{"compound": "MnCoNi2 intermetallic", "space_group": "P4/mmm", "method": "r2SCAN meta-GGA", "mean interband ε″ (800–2500 nm)": 22}
{"compound": "La2Ni2Ge2C", "space_group": "C2/m", "method": "r2SCAN meta-GGA", "mean interband ε″ (800–2500 nm)": 29}
{"compound": "SrPdSn2 intermetallic", "space_group": "Cmcm", "method": "r2SCAN meta-GGA", "mean interband ε″ (800–2500 nm)": 20}
{"compound": "La3Rh2Ag2Ge4 (lanthanum rhodium silver germanide)", "space_group": "Immm", "method": "r2SCAN meta-GGA", "mean interband ε″ (800–2500 nm)": 25}
{"compound": "PtAu4Zn5 intermetallic", "space_group": "P4/mmm", "method": "r2SCAN meta-GGA", "mean interband ε″ (800–2500 nm)": 23}
{"compound": "RuRh3In4 intermetallic", "space_group": "P4/mmm", "method": "r2SCAN meta-GGA", "mean interband ε″ (800–2500 nm)": 26}
{"compound": "Sc4Ni2RuGa intermetallic", "space_group": "R-3m", "method": "r2SCAN meta-GGA", "mean interband ε″ (800–2500 nm)": 34}
{"compound": "MgTiPdIn intermetallic", "space_group": "P4mm", "method": "r2SCAN meta-GGA", "mean interband ε″ (800–2500 nm)": 30}
{"compound": "VNiPt intermetallic", "space_group": "Pmmm", "method": "r2SCAN meta-GGA", "mean interband ε″ (800–2500 nm)": 38}
{"compound": "Rh6PtAl intermetallic", "space_group": "C2/m", "method": "r2SCAN meta-GGA", "mean interband ε″ (800–2500 nm)": 106}
{"compound": "La4SbAs2Se", "space_group": "P2/m", "method": "r2SCAN+rVV10", "mean interband ε″ (800–2500 nm)": 1.0}
{"compound": "Sc3GeC", "space_group": "Pm-3m", "method": "r2SCAN meta-GGA", "mean interband ε″ (800–2500 nm)": 9.7}